{"compound": "β-phase Si₃N₄(0001) covered by 6.0 OH and 6.0 NH per nm²", "system": "tricarbonyl(2,3-dimethylbutadiene)ruthenium adsorbed, in-plane cell area 1.50 nm²", "method": "transition-state theory on HSE06-D3(BJ)//r2SCAN+rVV10", "remark": "not checked against measurements; the slab has a lower form", "activation energy for molecular desorption from the Arrhenius equation at 250 °C [eV]": 0.57, "lg(k_des/s⁻¹), molecular desorption, T = 150 °C": 11.5, "lg(k_des/s⁻¹), molecular desorption, T = 250 °C": 12.8}